Simulation summary

Q: What does r2SCAN+SOC give for the neutral Al vacancy (site 4 of 5) in Ca₂AgAl₇ (P4mm, tetragonal) (40-atom supercell, referenced to the pure elements)?
A: The defect formation energy is 1.53 eV.

Task: estimate the PBEsol result for a neutral Mn-on-Ag antisite defect in MnAgAl₂ (P4/mmm, tetragonal) (32-atom supercell, referenced to the pure elements).
Answer: defect formation energy 0.31 eV

Task: estimate the PBEsol result for a neutral Ca vacancy in Ca2Pt6Si3 (P31m) (33-atom cell, from the pure elements).
Answer: defect formation energy 3.80 eV

Q: What does PET-OMat-S (machine-learned potential) give for a neutral Mg vacancy (next to 1 S and 3 Se) in MgCdSSe (Cm) (36-atom cell, from the pure elements)?
A: The defect formation energy is 4.71 eV.

Task: estimate the MACE-MPA-0 (machine-learned potential) result for the neutral Pt vacancy in BaPtN (P4₂/mmc, tetragonal) (24-atom supercell, referenced to the pure elements).
Answer: defect formation energy 1.61 eV

Task: estimate the HSE06 result for a neutral Ge-on-Mn antisite in Y3Mn2Ge7 (P2/m) (24-atom cell, from the pure elements) (remark: doubtful: it includes the strain energy of another functional's geometry).
Answer: defect formation energy -0.03 eV

Q: What does HSE06 give for the neutral Ti vacancy (site 3 of 3) in SrTi₂O₅ (C2, monoclinic) (48-atom supercell, referenced to the pure elements)?
A: The defect formation energy is 14.83 eV.

Q: What does MACE-MPA-0 (machine-learned potential) give for the neutral Te vacancy (next to 3 Mg and 1 Zn) in MgCdZn₂Te₄ (R3m, rhombohedral) (32-atom supercell, referenced to the pure elements)?
A: The defect formation energy is 3.57 eV.

Task: estimate the HSE06 result for a neutral Au-on-Ni antisite defect in Ni₂AuGa (P4/mmm, tetragonal) (32-atom supercell, referenced to the pure elements) (remark: doubtful: it includes the strain energy of another functional's geometry).
Answer: defect formation energy 0.43 eV

Task: estimate the r2SCAN result for the neutral Y self-interstitial in Y₅Ni₂As (Fmmm, orthorhombic) (32-atom supercell, referenced to the pure elements).
Answer: defect formation energy 3.43 eV

Q: What does r2SCAN+D3(BJ)-ATM give for a neutral Se-on-Te antisite defect (site 1 of 2) in Pt₃SSe₃Te₂ (Cm, monoclinic) (27-atom supercell, referenced to the pure elements) (remark: doubtful: it includes the strain energy of another functional's geometry)?
A: The defect formation energy is -0.02 eV.

Q: What does HSE06 give for the neutral Pd vacancy (13-fold site) in Y₂Pd₆B (P4/mmm, tetragonal) (36-atom supercell, referenced to the pure elements) (remark: doubtful: it includes the strain energy of another functional's geometry)?
A: The defect formation energy is 2.28 eV.

Q: What does optB88-vdW give for a neutral Zn-on-Mg antisite in SrMgPt2Zn (I-4m2) (25-atom cell, from the pure elements) (remark: doubtful: it includes the strain energy of another functional's geometry)?
A: The defect formation energy is 0.28 eV.

Task: estimate the HSE06+D3(BJ) result for a neutral F interstitial in Li2HfBr6 (P-31m) (27-atom cell, from the pure elements) (remark: doubtful: it includes the strain energy of another functional's geometry).
Answer: defect formation energy -1.10 eV

Task: estimate the PBEsol result for a neutral Pt-on-Ni antisite in Pt3NiCuAl3 (R3) (32-atom cell, from the pure elements).
Answer: defect formation energy -0.77 eV

Task: estimate the HSE06 result for the neutral Mo vacancy (next to 2 Mo, 4 Nb and 2 Ta) in TaNb₂Mo₅ (I4/mmm, tetragonal) (32-atom supercell, referenced to the pure elements) (remark: doubtful: it includes the strain energy of another functional's geometry).
Answer: defect formation energy 3.82 eV